Simulation summary

| crystal | space group | case | method | remark | result |
|---|---|---|---|---|---|
| PrBi<sub>2</sub>O<sub>4</sub>Br | P4/mmm | electrons | r2SCAN+SOC | - | thermoelectric power (TEP) at room temperature with doping of 1e+18 per cubic centimetre -350 μV K⁻¹; thermoelectric power (TEP) at room temperature with doping of 1e+19 per cubic centimetre -166 μV K⁻¹; thermoelectric power (TEP) at room temperature with doping of 1e+20 per cubic centimetre -49 μV K⁻¹ |
| AgScSeS | R3m | - | r2SCAN | - | isochoric specific heat capacity (298 K) 0.355 J g⁻¹ K⁻¹ |
| In<sub>3</sub>AsS<sub>3</sub> | Cm | holes | r2SCAN+SOC | The undoped crystal's own electrons and holes change the coefficient by 10 μV/K or more up to 10¹⁹ per cm³ at 900 K, and the second set's often at heavier doping and lower temperature too. Those values hang on the gap, and on giving electrons and holes the same relaxation time. r2SCAN usually makes a gap too narrow. HSE06 gives these bands a gap of 1.25 eV | peak thermoelectric power factor per relaxation time at room temperature 14 ×10¹⁰ W/(m K² s); peak thermoelectric power factor per relaxation time at 600 K 23 ×10¹⁰ W/(m K² s); peak thermoelectric power factor per relaxation time at 900 K 27 ×10¹⁰ W/(m K² s) |
| double perovskite CaMnTi<sub>2</sub>O<sub>6</sub> | P4<sub>2</sub>mc | - | r2SCAN+U and HSE06 | signs depend on the cell's orientation | piezoelectric constant e<sub>15</sub> 0.47 C m⁻²; piezoelectric constant e<sub>31</sub> 0.15 C m⁻²; piezoelectric constant e<sub>33</sub> 4.73 C m⁻² |
| Gd<sub>3</sub>Bi<sub>5</sub>O<sub>12</sub> | I-43m | - | r2SCAN | - | V/N 17.0 Å³ per atom |
| Na<sub>6</sub>PbO<sub>5</sub> | I4mm | - | r2SCAN | signs depend on the cell's orientation | electro-optic tensor element r<sub>33</sub> -3.79 pm/V; electro-optic tensor element r<sub>13</sub> -0.25 pm/V; electro-optic tensor element r<sub>51</sub> -0.16 pm/V |
| CaNi<sub>2</sub>O<sub>4</sub> | P2/c | - | r2SCAN+U | - | centroid of the Ca-projected phonon DOS 222 cm⁻¹; centroid of the Ni-projected phonon DOS 306 cm⁻¹; centroid of the O-projected phonon DOS 446 cm⁻¹ |
| Zr5Sb3As | P63/mcm | - | r2SCAN | - | root-mean-square displacement of Zr along one axis at 298 K 0.076 Å; root-mean-square displacement of Sb along one axis at 298 K 0.073 Å; root-mean-square displacement of As along one axis at 298 K 0.076 Å |
| hexagonal tungstia | P6<sub>3</sub>/mcm | holes | HSE06+SOC | - | thermoelectric power (TEP) at 600 K with doping of 1e+18 per cubic centimetre 778 μV K⁻¹; thermoelectric power (TEP) at 600 K with doping of 1e+19 per cubic centimetre 580 μV K⁻¹; thermoelectric power (TEP) at 600 K with doping of 1e+20 per cubic centimetre 381 μV K⁻¹; thermoelectric power (TEP) at 600 K with doping of 1e+21 per cubic centimetre 183 μV K⁻¹ |
| InPO<sub>4</sub> (indium orthophosphate) | Pnma | holes | r2SCAN+SOC | - | thermoelectric power (TEP) at 900 K with doping of 1e+18 per cubic centimetre 818 μV K⁻¹; thermoelectric power (TEP) at 900 K with doping of 1e+19 per cubic centimetre 619 μV K⁻¹; thermoelectric power (TEP) at 900 K with doping of 1e+20 per cubic centimetre 421 μV K⁻¹; thermoelectric power (TEP) at 900 K with doping of 1e+21 per cubic centimetre 222 μV K⁻¹ |
| CaAlSiH | P3m1 | - | r2SCAN | - | root-mean-square displacement of Ca along one axis at 298 K 0.106 Å; root-mean-square displacement of Al along one axis at 298 K 0.089 Å; root-mean-square displacement of Si along one axis at 298 K 0.094 Å; root-mean-square displacement of H along one axis at 298 K 0.156 Å |
| HfTiS<sub>6</sub> | Pm | - | r2SCAN+rVV10 | - | root-mean-square displacement of Hf along one axis at 298 K 0.078 Å; root-mean-square displacement of Ti along one axis at 298 K 0.082 Å; root-mean-square displacement of S along one axis at 298 K 0.098 Å |
| Sr<sub>2</sub>CuFeO<sub>3</sub>S | P4/nmm | at a temperature of 300 K | r2SCAN | - | median v<sub>g</sub> of heat-carrying phonons along the direction of lowest κ 3.1 km/s; median lifetime of heat-carrying phonons along the direction of lowest thermal conductivity 24 ps |
| C6O3N6 | P63/m | - | r2SCAN+rVV10 | - | centroid of the C-projected phonon DOS 878 cm⁻¹; centroid of the O-projected phonon DOS 488 cm⁻¹; centroid of the N-projected phonon DOS 658 cm⁻¹ |
| ScIn(PO4)2 | I-4m2 | - | r2SCAN | - | centroid of the Sc-projected phonon DOS 274 cm⁻¹; centroid of the In-projected phonon DOS 170 cm⁻¹; centroid of the P-projected phonon DOS 644 cm⁻¹; centroid of the O-projected phonon DOS 519 cm⁻¹ |
| ZnCoPdO<sub>4</sub> | Imma | - | r2SCAN+U | - | theoretical band gap E<sub>g</sub> 0.27 eV |
| EuRu<sub>2</sub>As<sub>2</sub> | I4/mmm | - | r2SCAN | - | closest Ru–As contact distance 2.42 Å; closest Eu–As contact distance 3.30 Å |
| Cl₅K₂Pr | #62 | - | r2SCAN+rVV10 | - | RMS atomic displacement (Cl, a axis, 298 K) 0.148 Å; RMS atomic displacement (Cl, b axis, 298 K) 0.134 Å; root-mean-square displacement of chlorine along the c axis at 298 K 0.134 Å |
| Ba2LaAuO6 | Fm-3m | electrons | HSE06+SOC | - | thermoelectric power (TEP) at 900 K with doping of 1e+18 per cubic centimetre -717 μV K⁻¹; thermoelectric power (TEP) at 900 K with doping of 1e+19 per cubic centimetre -519 μV K⁻¹; thermoelectric power (TEP) at 900 K with doping of 1e+20 per cubic centimetre -320 μV K⁻¹; thermoelectric power (TEP) at 900 K with doping of 1e+21 per cubic centimetre -127 μV K⁻¹ |
| Ge<sub>2</sub>SeS<sub>3</sub> | Cm | electrons | HSE06+SOC | - | maximum S²σ/τ at room temperature for abs(S) ≥ 100 μV/K 3.1 ×10¹⁰ W/(m K² s); maximum S²σ/τ at 600 K for abs(S) ≥ 100 μV/K 8.6 ×10¹⁰ W/(m K² s); maximum S²σ/τ at 900 K for abs(S) ≥ 100 μV/K 23 ×10¹⁰ W/(m K² s) |
| LaCuSb<sub>2</sub> | P4/nmm | - | PBEsol+SOC | - | plasma frequency 4.5 eV; ⟨v_F²⟩^(1/2) 0.77 ×10⁶ m/s; DOS at E<sub>F</sub> summed over both spin channels 0.31 per eV per atom; λ<sub>e</sub>-ph 0.37; transport EPC parameter 0.47; phonon energy ħω where cumulative λ<sub>tr</sub>(ω) reaches λ<sub>tr</sub>/2 12 meV |
| RbIn(SeO4)2 | R-3 | - | r2SCAN | - | vibrational contribution to the free energy at 50 K 68 meV/atom; vibrational contribution to the free energy at 100 K 65 meV/atom; vibrational contribution to the free energy at 200 K 52 meV/atom; vibrational contribution to the free energy at 298 K 30 meV/atom; vibrational contribution to the free energy at 600 K -70 meV/atom; vibrational contribution to the free energy at 1000 K -257 meV/atom |
| Pb2CdO2Br2 | C2/m | at 300 K | r2SCAN+rVV10 | - | median speed of heat-carrying phonons along the highest-κ direction 1.2 km/s; median relaxation time τ of the heat carriers in the direction of maximum thermal conductivity 10 ps |
| CuIn<sub>2</sub>PS<sub>2</sub> | I-4m2 | - | HSE06+SOC | - | a-axis Seebeck coefficient α<sub>a</sub> (undoped, T = 600 K) -550 μV K⁻¹; a-axis Seebeck coefficient α<sub>a</sub> (undoped, T = 900 K) -357 μV K⁻¹; thermoelectric power of the undoped crystal parallel to the c axis at 600 K -622 μV K⁻¹; thermoelectric power of the undoped crystal parallel to the c axis at 900 K -429 μV K⁻¹ |